We ran DFT (PBE) on Nb substituting for Mo in Na2MoO4 in I41/amd (1 in 4) and found that its theoretical widest gap near the Fermi level is 4.099 eV and its theoretical gap between filled and empty levels is 0.000 eV. Measurements on undoped Na2MoO4 (Fd-3m) find an optical gap of 4.57 eV (absorption edge from [F(R)hv]^2 plot, UV-Vis diffuse reflectance).

When a (100)-oriented orthorhombic In₂NAs surface in Pmn2₁ (5.8 Å thick) is calculated with HSE06 hybrid DFT, the electron affinity is 4.29 eV.

When a (11-20)-oriented trigonal GaBP₂ surface in P3m1 (7.0 Å thick) is calculated with PBE+D3(BJ), the ionization potential is 5.15 eV.

When DyLaRu6B3C in P-6m2 is calculated with MACE-MPA-0 (machine-learned potential), the energy of formation is -0.36 eV per atom.

When the (11-20) surface of LaAgO2 in P63/mmc (3.8 Å film) is calculated with DFT (PBE), the theoretical smallest direct gap is 2.727 eV.

We ran PET-OMat-S (machine-learned potential) on a neutral native Zn interstitial in rhombohedral scandium zinc indium oxide ScZnInO₄ in R3m (28-atom host supercell, chemical potentials taken from the elemental phases) and found that its defect formation energy is 3.05 eV.

We ran SevenNet-0+D3(BJ) (machine-learned potential) on orthorhombic Ca₁₂Si₃GeO₄ in Pmm2 and found that its highest zone-centre vibration of the computed cell is 365.5 cm⁻¹ and its energy of mixing from Ca3SiO and Ca3GeO in the Imma structure is -1.145 meV/atom.

When rhombohedral indium aluminum oxide InAlO₃ in R3c is calculated with HSE06@PBE, the theoretical band gap is 4.06 eV.